First-principles data

Within HSE06, the (001) facet of aragonite calcium carbonate (4.0 Å thin film) is found to have a calculated band gap of 5.45 eV.
Within HSE06, a neutral palladium vacancy defect (12-fold site) in Pd7MgSb2As2 in C2/m, no. 12 (48-atom simulation cell, with respect to the elemental phases) (remark: doubtful: it includes the strain energy of another functional's geometry) is found to have a formation energy of 1.81 eV.
Silver at the magnesium position (10-fold site) in Zn2Mg5Sr in Immm, no. 71 (1/15 substitution) was studied in r2SCAN, where its density of states within about 0.4 eV of the Fermi level equals 0.452 states/eV per atom.
WV in P4/nmm, no. 129 was studied in PBEsol+DMFT, where its largest lasting moment of a d shell in the paramagnet equals 0.182 μB, its largest instantaneous moment of a d shell equals 1.841 μB and its mass enhancement of the quasiparticles equals 1.173.
Indium at the tin position (site 2 of 3) in Sn3Cu2Au in P-3m1, no. 164 (1/18 substitution) was studied in PBEsol, where its substitution energy equals -0.02 eV.
A neutral nitrogen vacancy defect (site 3 of 8) in Al2GaInN4 in Pm, no. 6 (periodic cell with 32 atoms) was studied in r2SCAN, where its mean outward shift of the defect site's first shell of neighbours equals -0.014 Å and its largest shift of a host atom equals 0.165 Å.
Within r²SCAN+D3(BJ)-ATM, V2RuBaO8 in P-3m1, no. 164 is found to have a net magnetic moment of 0.17 μB/atom.
Within PBEsol, the (11-20) facet of Sn2Zr4CN in P-3m1, no. 164 (6.6 Å thin film) is found to have a density of states within about 0.2 eV of the Fermi level of 0.675 states/eV per atom.
Within MACE-MPA-0 (machine-learned potential), the (11-20) surface of CuCoS2 in R-3m (11.6 Å film) is found to have a surface energy of 0.69 J/m2.
Within HSE06, Bi3Pu4Sb in Pm-3m, no. 221 (remark: doubtful: it includes the strain energy of another functional's geometry) is found to have an energy of mixing from PuBi and PuSb in the Fm-3m structure of -16.09 meV/atom.
A neutral Ga-on-Cu antisite in YCu4Ga8 in C2/m (26-atom cell, from the pure elements) was studied in HSE06 (remark: doubtful: it includes the strain energy of another functional's geometry), where its formation energy equals 1.28 eV.
ZnHg2CdS4 in R3m, no. 160 was studied in HSE06, where its calculated widest gap near the Fermi level equals 1.258 eV and its calculated gap between filled and empty levels equals 1.258 eV.
Within PBEsol, tantalum at the niobium position in NiNb4As in P4/mcc, no. 124 (1/16 substitution) is found to have a density of states within about 0.4 eV of the Fermi level of 0.868 states/eV per atom.
A neutral F interstitial in MgCrF6 in P312 (24-atom cell) was studied in r2SCAN, where its largest shift of a host atom equals 0.535 Å.
The (11-20) facet of MoTaZr2C4 in R3m, no. 160 (8.0 Å thin film) was studied in optB88-vdW, where its density of states within about 0.2 eV of the Fermi level equals 0.356 states/eV per atom.
Within HSE06+D3(BJ), neutral lithium at an interstitial site in tellurium tetrabromide (TeBr4) in P-1, no. 2 (30-atom supercell, Br-rich conditions) (remark: doubtful: it includes the strain energy of another functional's geometry) is found to have a formation energy of -2.25 eV.
Within PET-OMat-S (machine-learned potential), lutetium at the barium position in RuLaBa2O6 in R-3, no. 148 (1/6 substitution) (remark: not the ground state) is found to have a substitution energy of -1.28 eV.
Within PBEsol, the (010) facet of Co2YLa in Amm2, no. 38 (10.0 Å thin film) is found to have a calculated band gap of 0.00 eV.
Within r2SCAN, the (001) surface of Nb6Mo5Co in Immm (20.2 Å film) is found to have a work function of 4.59 eV.
Ba2Hf3O8 in C2/m was studied in PBEsol, where its calculated widest gap near the Fermi level equals 4.134 eV and its calculated gap between filled and empty levels equals 4.134 eV.
Sr8MgIn2 in Immm was studied in PET-OMat-S (machine-learned potential) (remark: without LO-TO splitting), where its highest zone-center phonon frequency equals 148 cm-1.
Within PBEsol+DMFT, calcium at the yttrium position in Ni4MnY in F-43m, no. 216 (1/4 substitution) is found to have a largest lasting moment of a d shell in the paramagnet of 3.866 μB and a largest instantaneous moment of a d shell of 3.956 μB.
Within HSE06, Zn12Hg3S3As2Se10 in Cm, no. 8 (two dopants in close proximity) is found to have a calculated gap between filled and empty levels of 0.000 eV.
Within HSE06, the (100) surface of FeCoNi3 in I4mm (7.4 Å film) (remark: doubtful: it includes the strain energy of another functional's geometry) is found to have a surface energy of 1.81 J/m2.
Within HSE06, Sn3Sr9O2 in P-3m1, no. 164 is found to have a calculated widest gap near the Fermi level of 0.341 eV and a calculated gap between filled and empty levels of 0.341 eV.
Within HISS, IrGeP in Pmn2_1, no. 31 is found to have a volume of 15.5 Å³/atom.
Within MACE-MPA-0 (machine-learned potential), InTlB2O6 in R-3, no. 148 is found to have a volume of 11.4 Å³/atom.
Within PBEsol, the (100) facet of AuCuCs2Br6 in I4/mmm, no. 139 (11.3 Å thin film) is found to have an electron affinity of 5.26 eV.
Within MS1, the (10-10) facet of Ru2Y in P6_3/mmc, no. 194 (4.5 Å thin film) is found to have a density of states within about 0.2 eV of the Fermi level of 1.214 states/eV per atom.
Within r2SCAN, Cr substituting for Pt (next to 1 S, 2 Se and 3 Te) in Pt2S2SeTe in Cm (1 in 12) is found to have a density of states within about 0.4 eV of the Fermi level of 0.166 states/eV per atom, a spin polarisation near the Fermi level of 4.63 %, a net spin moment of the cell of 2.946 μB and a largest spin moment on one atom of 2.933 μB.
Within HSE06, AlZnAgSe3 in P1, no. 1 is found to have a shear modulus (Hill average) of 22.36 GPa, a Young's modulus (Hill average) of 59.39 GPa, a Poisson's ratio (Hill average) of 0.328, a longitudinal speed of sound in a polycrystal of 4.187 km/s, a transverse speed of sound in a polycrystal of 2.119 km/s and an elastic Debye temperature of 244.2 K.
Within PBEsol, Ta2Mo in P-3m1 is found to have a density of states within about 0.4 eV of the Fermi level of 0.961 states/eV per atom.